Computed values

Compound, System, Functional, Remark, Result
aqueous reaction with reactants SiF2(OSiH3)2 and H2O2 and products SiF2(OOH)(OSiH3) and SiH3(OH), "undissociated molecules at 1 mol/L in pure water, no explicit solvent", PBE0-D3(BJ)/SMD//B3LYP-D4, checked against only a few measurements, Gibbs free energy change for the reaction at 25 °C 44.4 kJ mol⁻¹
the aqueous reaction H2O2 + Si(OH)(AsH2)(SiH3)2 → H2O + Si(OH)(AsH2)(SiH3)(OSiH3), "undissociated molecules at 1 mol/L in pure water, no explicit solvent", DLPNO-CCSD(T)/CBS//B3LYP-D4 plus ωB97M-V/SMD solvation, checked against only a few measurements, Gibbs free energy change for the reaction at 25 °C -531.1 kJ mol⁻¹
aqueous reaction with reactants H2O2 and InCl2(PH2)(H2O) and products H2O and InCl2(OPH2)(H2O), "undissociated molecules at 1 mol/L in pure water, no explicit solvent", r2SCAN-D4/SMD//B3LYP-D4, checked against only a few measurements, Gibbs free energy change for the reaction at 25 °C -276.4 kJ mol⁻¹
the aqueous reaction H2O + SiF(OH)3 → HF + Si(OH)4, "undissociated molecules at 1 mol/L in pure water, no explicit solvent", LC-ωPBE-D3(BJ)/SMD//B3LYP-D4, checked against only a few measurements; the continuum hydrates HF too weakly, Gibbs free energy change for the reaction at 25 °C 33.0 kJ mol⁻¹
aqueous-phase reaction of Y(OH)2(OYCl2(H2O))(H2O) with H2O to give YCl2(OH)(H2O) and Y(OH)3(H2O), "undissociated molecules at 1 mol/L in pure water, no explicit solvent", DLPNO-CCSD(T)/CBS//B3LYP-D4 plus ωB97M-V/SMD solvation, checked against only a few measurements, Gibbs free energy change for the reaction at 25 °C 40.5 kJ mol⁻¹
aqueous-phase reaction of H3PO4 with GaCl2(SbH2)(H2O) to form P(O)(OH)2(OGaCl2(H2O)) and SbH3, "undissociated molecules at 1 mol/L in pure water, no explicit solvent", ωB97M-V/SMD//B3LYP-D4, checked against only a few measurements, Gibbs free energy change for the reaction at 25 °C -20.2 kJ mol⁻¹; electronic energy of reaction -21.8 kJ mol⁻¹
aqueous reaction Si(OH)2(OSiH3)(CH=CH2) + H3PO4 → Si(OH)2(CH=CH2)(OP(O)(OH)2) + SiH3(OH), "undissociated molecules at 1 mol/L in pure water, no explicit solvent", LC-ωPBE-D3(BJ)/SMD//B3LYP-D4, checked against only a few measurements, Gibbs free energy change for the reaction at 25 °C 9.4 kJ mol⁻¹
aqueous reaction with reactants Si(OH)(NH2)2(NHSiH3) and H2O2 and products SiH3(NH2) and Si(OH)(NH2)2(OOH), "undissociated molecules at 1 mol/L in pure water, no explicit solvent", ωB97M-V/SMD//B3LYP-D4, checked against only a few measurements, Gibbs free energy change for the reaction at 25 °C -21.6 kJ mol⁻¹; electronic energy of reaction -16.7 kJ mol⁻¹